DFT results

ZrGeTe3Se (space group #36) was studied in r2SCAN + SOC (remark: The undoped crystal's own electrons and holes change the coefficient by 10 μV/K or more up to 10¹⁸ per cm³ at 600 K and up to 10¹⁹ at 900 K, and the second set's often at heavier doping and lower temperature too. Those values hang on the gap, and on giving electrons and holes the same relaxation time. r2SCAN usually makes a gap too narrow. HSE06 gives these bands a gap of 0.84 eV), where its intrinsic Seebeck coefficient at 900 K equals -5 uV/K.